Calculated properties

| Crystal | System | Theory | Remark | Absolute electrostatic potential energy difference between the vacuum regions on either side of the slab [eV] |
|---|---|---|---|---|
| a free-standing (100) film of 8 cation layers cut from tetragonal (P42/nmc) HfO2 | indexed on a 3.6 × 3.6 × 5.2 Å cell, with 4 H2O taken up on each face per 37 Å² cell | r²SCAN+rVV10 | not checked against measurements; it may have no barrier to the lower form; some molecules are loosely bound and turn easily; sensitive to the arrangement of H; only metastable | 0.05 |
| vacuum-separated Hf0.5Zr0.5O2 (112) slab containing 8 cation planes and constructed from the tetragonal structure (space group P42/nmc) | indices based on a 3.6 × 3.6 × 5.2 Å unit cell, layered Hf/Zr ordering, 1 adsorbed NH3 per face, 37 Å² surface cell | PBEsol on r²SCAN+rVV10 geometries | not checked against measurements; it may have no barrier to the lower form; sensitive to the arrangement of H; only metastable | 0.15 |
| unsupported (100) slab of rutile TiO2 (space group P42/mnm) containing 6 cation layers | 2×2 supercell, 5 HF adsorbed on each surface per 54 Å² cell | PBEsol on r²SCAN+rVV10 geometries | not checked against measurements; some molecules are loosely bound and turn easily; sensitive to the arrangement of H | 0.01 |
| a free-standing (100) film of 8 cation layers cut from rock salt (Fm-3m) ZnO | 2×2 cell, with 4 H2O taken up on each face per 36 Å² cell | r²SCAN on r²SCAN+rVV10 geometries | not checked against measurements; sensitive to the arrangement of H | 0.01 |
| free-standing ZrO2 slab (parent phase: non-polar orthorhombic Pbcn, orientation: (100), cation layers: 6) | Miller indices referred to a 5.0 × 5.6 × 5.2 Å cell, clean surface | PBEsol on r²SCAN+rVV10 geometries | not checked against measurements; the Pbcn crystal isn't quite a minimum; it may have no barrier to the lower form; only metastable | 0.02 |
| a free-standing (111) film of 5 cation layers cut from cubic (fluorite, Fm-3m) CeO2 | with 3 NH3 taken up on each face per 51 Å² cell | r²SCAN on r²SCAN+rVV10 geometries | not checked against measurements; some molecules are loosely bound and turn easily; sensitive to the arrangement of H | 0.01 |
| a free-standing (100) film of 8 cation layers cut from rock salt (Fm-3m) GaN | 2×2 cell, with 3 H2O taken up on each face per 36 Å² cell | PBEsol on r²SCAN+rVV10 geometries | not checked against measurements; it may have no barrier to the lower form; sensitive to the arrangement of H; only metastable | 0.01 |